Computed values

| compound | space group | method | result |
|---|---|---|---|
| V5FeRu4 | P4/mmm | DFT-r2SCAN | on-site magnetic moment m_Fe -2.35 Bohr magnetons |
| ScFeGeH | P4/nmm | DFT-r2SCAN | on-site magnetic moment m_Sc 0.04 Bohr magnetons; on-site magnetic moment m_Fe 2.73 Bohr magnetons; on-site magnetic moment m_Ge -0.05 Bohr magnetons |
| CeEuF6 | Fm-3m | DFT-r2SCAN | on-site magnetic moment m_Ce 0.60 Bohr magnetons; on-site magnetic moment m_Eu 6.21 Bohr magnetons |
| PaCo2Ni | P4/mmm | DFT-r2SCAN | on-site magnetic moment m_Pa -0.27 Bohr magnetons; on-site magnetic moment m_Co 0.54 Bohr magnetons; on-site magnetic moment m_Ni 0.13 Bohr magnetons |
| ZrFe5Al7 | Imm2 | DFT-r2SCAN | on-site magnetic moment m_Zr -0.18 Bohr magnetons |
| RbScPuBr6 | P-31c | r²SCAN+U | on-site magnetic moment m_Sc 0.26 Bohr magnetons; on-site magnetic moment m_Pu 5.32 Bohr magnetons |
| quaternary Heusler CrFeCoGa | F-43m | DFT-r2SCAN | on-site magnetic moment m_Cr 2.43 Bohr magnetons; on-site magnetic moment m_Fe -1.97 Bohr magnetons; on-site magnetic moment m_Co 1.45 Bohr magnetons |
| SrHgPaBr6 | P-31c | r²SCAN+rVV10 | on-site magnetic moment m_Pa 0.97 Bohr magnetons |
| W2Fe3Si | P63/mmc | DFT-r2SCAN | on-site magnetic moment m_W 0.09 Bohr magnetons; on-site magnetic moment m_Fe 2.45 Bohr magnetons; on-site magnetic moment m_Si -0.07 Bohr magnetons |
| Li4Ce3PaSe8 | R-3m | DFT-r2SCAN | on-site magnetic moment m_Ce 1.08 Bohr magnetons; on-site magnetic moment m_Pa 1.24 Bohr magnetons |
| KSrFeCl5 | C2/c | r²SCAN+U+rVV10 | on-site magnetic moment m_Fe 3.52 Bohr magnetons |
| Cs3Ce2US6 | C2/m | r²SCAN+rVV10 | on-site magnetic moment m_Ce 1.03 Bohr magnetons; on-site magnetic moment m_U 2.59 Bohr magnetons |
| TlYFeCl6 | C2 | r²SCAN+U+rVV10 | on-site magnetic moment m_Fe 3.63 Bohr magnetons |
| IrPd5 | Cmmm | DFT-r2SCAN | on-site magnetic moment m_Ir 0.51 Bohr magnetons |
| CrNi6Pd | P4/mmm | DFT-r2SCAN | on-site magnetic moment m_Pd 0.24 Bohr magnetons |
| Y2MgRu2 | C2/c | DFT-r2SCAN | on-site magnetic moment m_Ru 0.38 Bohr magnetons |
| Cs3UF7 | Cm | r²SCAN+U | on-site magnetic moment m_U 1.67 Bohr magnetons |
| Ba7ZnBi2O2 | I4/mmm | r²SCAN+rVV10 | on-site magnetic moment m_Zn 0.51 Bohr magnetons |
| RbAg2MoBr8 | P-1 | r²SCAN+U+rVV10 | on-site magnetic moment m_Mo 2.03 Bohr magnetons |
| CsSrMn2I8 | P-3 | r²SCAN+U+rVV10 | on-site magnetic moment m_Mn 4.43 Bohr magnetons |
| YSc3Ga2 | Immm | DFT-r2SCAN | on-site magnetic moment m_Y 0.16 Bohr magnetons |
| Cs2EuI2Cl2 | I4/mmm | r²SCAN+rVV10 | on-site magnetic moment m_Eu 6.84 Bohr magnetons |
| Rb3La3PuO8 | R-3m | r²SCAN+U | on-site magnetic moment m_Pu 3.57 Bohr magnetons |
| MnFe2CoP2 | Pmc21 | DFT-r2SCAN | on-site magnetic moment m_Mn 3.18 Bohr magnetons; on-site magnetic moment m_Co 0.16 Bohr magnetons |
| Y3Co8Zn | R3m | DFT-r2SCAN | on-site magnetic moment m_Zn -0.06 Bohr magnetons |
| CoFeRh4S8 | F-43m | DFT-r2SCAN | on-site magnetic moment m_Co -2.14 Bohr magnetons; on-site magnetic moment m_Fe 3.08 Bohr magnetons |
| MgHfAu2 | P4/mmm | DFT-r2SCAN | on-site magnetic moment m_Hf 0.34 Bohr magnetons |
| Sr3NiRhO6 | R-3c | r²SCAN+U | on-site magnetic moment m_Ni 1.66 Bohr magnetons; on-site magnetic moment m_Rh -0.50 Bohr magnetons |
| Pb3Mn2PaO9 | P-3m1 | r²SCAN+U | on-site magnetic moment m_Mn 3.04 Bohr magnetons |
| Ca3PaPu2N6 | C2/m | DFT-r2SCAN | on-site magnetic moment m_Pa 0.10 Bohr magnetons; on-site magnetic moment m_Pu 4.00 Bohr magnetons |
| Zr5FePb3 | P63/mcm | DFT-r2SCAN | on-site magnetic moment m_Fe 2.34 Bohr magnetons; on-site magnetic moment m_Pb 0.04 Bohr magnetons |
| CrAm6Si2S14 | P3 | DFT-r2SCAN | on-site magnetic moment m_Cr -2.62 Bohr magnetons |